Simulation summary

InN (0001) surface, 2×2, In adatoms, otherwise adsorbate-free, neutral Mg atom on In's site, surface cell area 1.30 nm² by r2SCAN+rVV10 (remark: this method missed its lab check; includes a rearrangement of the surface; the polar slab has an unscreened field) → segregation energy from the fifth atomic layer to the top atomic layer (a site that bears an adatom) (negative if favourable) -0.51 eV